First-principles data

| Compound | Symmetry | Case | Method | Remark | Result |
|---|---|---|---|---|---|
| B2TaZr | R-3m, No. 166 | V_Ta^× center, 28-atom host supercell | DFT (PBE) | - | mean outward shift of the defect site's first shell of neighbours -0.110 Å; largest shift of a host atom 0.116 Å |
| ordered Sn0.5Si0.5O2 | C2221, No. 20 | V_Si^× center, 24-atom host supercell | HSE06@PBE | - | theoretical widest gap near the Fermi level 2.900 eV; theoretical gap between filled and empty levels 2.900 eV; net spin moment of the cell 4 μB; largest spin moment on one atom 0.640 μB |
| ordered Sc0.5In0.5N(001) surface | I41/amd, No. 141 | 6.8 Å thick film | MACE-MPA-0+D3(BJ) (machine-learned potential) | - | surface energy 1.46 J/m2 |
| BrHg2P | R3m, No. 160 | freestanding sheet, layer count 1 | PBE+D4 | - | formation energy -0.06 eV/atom |
| As2GaIn2P | Imm2, No. 44 | - | DFT (PBEsol) | - | lowest optical phonon at the zone centre (negative if imaginary) 48.33 cm⁻¹ |
| Sn5S9Se | Cm | - | DFT-LDA | doubtful | hole mass (harmonic mean over directions) 0.723 m_e |
| ordered In0.75Al0.25N | P3m1, No. 156 | V_N^× center (site 4 of 4), 32-atom host supercell | DFT (PBEsol) | - | mean outward shift of the defect site's first shell of neighbours -0.075 Å; largest shift of a host atom 0.093 Å |
| AlBN2(11-20) surface | P3m1, No. 156 | 4.3 Å thick film | HSE06@PBE | - | ionization potential 5.84 eV |
| MoSi2 | - | (100) surface slab, slab thickness of about 8 Å | r2SCAN meta-GGA | - | density of states within about 0.2 eV of the Fermi level 0.540 states/eV per atom |
| Na2O4Se | Fddd, No. 70 | Na_Se^× center, 28-atom host supercell | DFT-LDA | - | theoretical widest gap near the Fermi level 2.347 eV; theoretical gap between filled and empty levels 0.000 eV |
| AsGa4N3 | P-43m, No. 215 | V_As^× center, 32-atom host supercell | DFT (PBEsol) | - | mean outward shift of the defect site's first shell of neighbours -0.209 Å; largest shift of a host atom 0.209 Å |
| tetragonal PSn(100) surface | - | 7.6 Å thick film | RPBE | - | ionization potential 4.47 eV |
| AlAs3GaIn | - | (10-10) surface slab, ~7 Å thick, indexed on the ordered crystal's axes, outermost As replaced by P | HSE03 | - | ionization potential 5.61 eV |
| Ag2AlMg | Fm-3m, No. 225 | - | PBE+D3(BJ) | - | density of states within about 0.2 eV of the Fermi level 0.214 states/eV per atom; mean Fermi velocity 13.01 10⁵ m/s |
| Al9Nb2TaTi4 | Pmmm, No. 47 | - | DFT (PBE) | doubtful: it includes the strain energy of another functional's geometry | formation energy -0.33 eV/atom |
| C4Hf7N4Ti | Pmm2, No. 25 | W_Hf center (site 5 of 5), 1 out of 14 | TPSS | - | density of states within about 0.4 eV of the Fermi level 0.248 states/eV per atom |